According to r2SCAN+rVV10, the reaction Si-F + NH3 → Si-NH2 + HF of one molecule with one Si-F bond in fluorosilicate glass (SiOF) with 7% F (modelled as Si36F8O68) (at one 1.58 Å bond picked as typical, with the attacked Si bonded to F at 1.58, O at 1.60, O at 1.62 and O at 1.62 Å, and the leaving F to 1 Si, with the molecule beside it, before it reacts) (remark: the glass is a bond-switching model) has a Si···F separation of the attacked centre and the leaving atom of 1.58 Å, an internuclear distance r between the attacked silicon and the nitrogen of the attacking molecule of 4.41 Å, a distance of the transferred hydrogen atom from the molecule's nitrogen atom of 1.02 Å and a r(leaving F···transferred H) of 3.17 Å.